[HSE] Si-I, nearest-neighbor In_Si–In_Si pair, defect charge -1, electron spin 1/2, symmetry close to trigonal D3d: N↑ − N↓ summed over all In atoms = 0.52 electrons, N↑ − N↓ summed over all Si atoms = 0.48 electrons